Formula & Case & Functional & Remark & Result \\
\hline
extra O atom at an interstitial site near the amorphous Al2O3/amorphous InGaZnO4 interface & 4.1 Å into the amorphous InGaZnO4 from interface 2, bonded to 1 Ga + 1 O + 1 Zn at charge 0, bonded to 1 Al + 2 In + 1 Zn at charge -2 & HISS & one site in one model; includes a wider rearrangement of the stack; not converged with the cell's size; its depth differs with its charge; the same calculation in HSE06 missed its lab check & U_eff = E(q+1) + E(q−1) − 2E(q) at q = -1 -0.88 eV \\
oxygen interstitial (O_i) in low-density amorphous InGaZnO4, density 5.53 g/cc & at a site where it rests at charge 0 as a peroxide ion, with O bonded to Zn at 1.96 Å, In at 2.13 Å, and O bonded to In at 2.18 Å, In at 2.24 Å, In at 2.33 Å & HSE06 & a learned potential made the glass; not checked against measurements, and a related check on crystals missed; a single hole may be bound too weakly; one site in one model; includes a lasting rearrangement of the glass & U_eff -0.89 eV \\
interstitial O near the interface of amorphous Al2O3 on β-Ga2O3(-201) & 0.7 Å into the β-Ga2O3 from interface 1, bonded to 3 Ga at charge +1, bonded to 3 Ga at charge -2 & r²SCAN & one site in one model; the defect moves or rebonds away from this site; its depth differs with its charge; the same calculation in HSE06 missed its lab check & U_eff = E(q+1) + E(q−1) − 2E(q) at q = 0 2.13 eV \\
Si dangling bond backed by C_2O in the interface region of SiO2 on the 3C-SiC(001) substrate & 0.7 Å into the 3C-SiC from interface 1 & HISS & one site in one model; the same calculation in HSE06 failed its lab check & U_eff = E(q+1) + E(q−1) − 2E(q) at q = 0 1.66 eV \\